When Sc$_2$FeAuC (P4/mmm) is calculated with DFT-r2SCAN, the nearest neighbours (Fe–C) is 1.85 Å, the nearest neighbours (Sc–C) is 2.29 Å and the nearest neighbours (Sc–Au) is 2.95 Å. We ran DFT-r2SCAN on Sr$_4$GaON$_3$ (Pbca) and found that its nearest neighbours (Ga–N) is 1.87 Å, its nearest neighbours (Sr–N) is 2.49 Å and its nearest neighbours (Sr–O) is 2.58 Å. We ran r²SCAN+rVV10 on RbNbOCl$_4$ (C2) and found that its nearest neighbours (Nb–O) is 1.75 Å, its nearest neighbours (Nb–Cl) is 2.38 Å and its nearest neighbours (Rb–Cl) is 3.26 Å. When ScMgPt2 (Cmmm) is calculated with DFT-r2SCAN, the nearest neighbours (Mg–Pt) is 2.79 Å and the nearest neighbours (Sc–Pt) is 2.79 Å. When YMg$_{11}$Pd (C2/m) is calculated with DFT-r2SCAN, the nearest neighbours (Mg–Pd) is 2.80 Å, the nearest neighbours (Mg–Mg) is 2.84 Å and the nearest neighbours (Y–Mg) is 3.51 Å. When Pd6Zn2As (P42/mnm) is calculated with DFT-r2SCAN, the nearest neighbours (Pd–As) is 2.51 Å and the nearest neighbours (Pd–Zn) is 2.56 Å. When K4MnAs2S8 (P2/c) is calculated with r²SCAN+rVV10, the nearest neighbours (As–S) is 2.13 Å, the nearest neighbours (Mn–S) is 2.55 Å and the nearest neighbours (K–S) is 3.11 Å. We ran r²SCAN+rVV10 on SrLaAsO (Pmc2$_1$) and found that its nearest neighbours (La–O) is 2.32 Å, its nearest neighbours (Sr–O) is 2.45 Å and its nearest neighbours (Sr–As) is 3.10 Å. When CsCdAuSe2 (Cmme) is calculated with r²SCAN+rVV10, the nearest neighbours (Au–Se) is 2.43 Å, the nearest neighbours (Cd–Se) is 2.70 Å and the nearest neighbours (Cs–Se) is 3.67 Å. We ran DFT-r2SCAN on Cs2Ni2US4 (C2/m) and found that its nearest neighbours (Ni–S) is 2.29 Å, its nearest neighbours (U–S) is 2.69 Å and its nearest neighbours (Cs–S) is 3.44 Å. We ran DFT-r2SCAN on Mg$_2$Ag$_5$Sn (I4/mmm) and found that its nearest neighbours (Ag–Ag) is 2.93 Å, its nearest neighbours (Ag–Sn) is 2.93 Å and its nearest neighbours (Mg–Ag) is 2.93 Å. We ran DFT-r2SCAN on Ca2HfTaN4 (P2/m) and found that its nearest neighbours (Ta–N) is 2.16 Å, its nearest neighbours (Hf–N) is 2.22 Å and its nearest neighbours (Ca–N) is 2.42 Å. We ran DFT-r2SCAN on ordered SrIn$_{0.8}$Ga$_{0.2}$ (P4/mmm) and found that its nearest neighbours (Sr–Ga) is 3.40 Å and its nearest neighbours (Sr–In) is 3.50 Å. When WRhZn (P4/nmm) is calculated with DFT-r2SCAN, the nearest neighbours (Rh–Zn) is 2.62 Å and the nearest neighbours (W–Rh) is 2.68 Å. We ran DFT-r2SCAN on Y$_6$InS$_4$ (Cmcm) and found that its nearest neighbours (Y–S) is 2.71 Å and its nearest neighbours (Y–In) is 3.09 Å. When HgSnPo (P4/nmm) is calculated with r²SCAN+rVV10, the nearest neighbours (Sn–Po) is 3.03 Å and the nearest neighbours (Hg–Hg) is 3.24 Å. When Na2CmF6 (P-3) is calculated with DFT-r2SCAN, the nearest neighbours (Cm–F) is 2.19 Å and the nearest neighbours (Na–F) is 2.29 Å. When Ni2O(PO4) (I41/amd) is calculated with r²SCAN+U, the nearest neighbours (P–O) is 1.53 Å and the nearest neighbours (Ni–O) is 1.99 Å. When La6ScAg5 (Cmmm) is calculated with DFT-r2SCAN, the nearest neighbours (La–Ag) is 3.13 Å and the nearest neighbours (La–Sc) is 3.39 Å. We ran DFT-r2SCAN on ZrWB2 (Amm2) and found that its nearest neighbours (B–B) is 1.85 Å, its nearest neighbours (W–B) is 2.32 Å and its nearest neighbours (Zr–B) is 2.47 Å. We ran DFT-r2SCAN on YbAu$_2$In (Fm-3m) and found that its nearest neighbours (Au–In) is 3.01 Å and its nearest neighbours (Yb–Au) is 3.01 Å. When Ce6Mg23P (Fm-3m) is calculated with DFT-r2SCAN, the nearest neighbours (Ce–P) is 2.91 Å and the nearest neighbours (Mg–Mg) is 2.97 Å. When Mg$_5$Pt$_2$AgIn$_2$ (P4/mbm) is calculated with DFT-r2SCAN, the nearest neighbours (Mg–Pt) is 2.66 Å, the nearest neighbours (Pt–In) is 2.84 Å and the nearest neighbours (Mg–Ag) is 2.94 Å. When Fr$_2$PoBr$_4$Cl$_2$ (I4/mmm) is calculated with r²SCAN+rVV10, the nearest neighbours (Po–Cl) is 2.62 Å, the nearest neighbours (Po–Br) is 2.77 Å and the nearest neighbours (Fr–Cl) is 3.85 Å. We ran DFT-r2SCAN on Er2CoSi2 (C2/m) and found that its nearest neighbours (Co–Si) is 2.33 Å and its nearest neighbours (Er–Si) is 2.86 Å. When Bi$_3$OSe$_3$ (P6$_3$/m) is calculated with r²SCAN+rVV10, the nearest neighbours (Bi–O) is 2.21 Å and the nearest neighbours (Bi–Se) is 2.89 Å. When CsCuICl6 (P1) is calculated with r²SCAN+rVV10, the nearest neighbours (Cu–Cl) is 2.20 Å, the nearest neighbours (I–Cl) is 2.42 Å and the nearest neighbours (Cs–Cl) is 3.40 Å. When FeRh$_2$Al$_8$ (Immm) is calculated with DFT-r2SCAN, the nearest neighbours (Fe–Al) is 2.49 Å and the nearest neighbours (Rh–Al) is 2.55 Å. When La$_6$Ir$_2$SeS$_3$ (C2/m) is calculated with r²SCAN+rVV10, the nearest neighbours (La–Ir) is 2.84 Å, the nearest neighbours (La–S) is 2.94 Å and the nearest neighbours (La–Se) is 3.05 Å. When ScAu (Cmcm) is calculated with DFT-r2SCAN, the nearest neighbours (Sc–Au) is 2.82 Å. We ran r²SCAN+rVV10 on La$_3$AsSe$_6$ (Cmc2$_1$) and found that its nearest neighbours (As–Se) is 2.42 Å and its nearest neighbours (La–Se) is 2.95 Å. We ran r²SCAN+rVV10 on C$_6$H$_4$O$_2$N$_2$ (P-1) and found that its nearest neighbours (C–H) is 1.08 Å, its nearest neighbours (O–N) is 1.22 Å and its nearest neighbours (C–N) is 1.32 Å.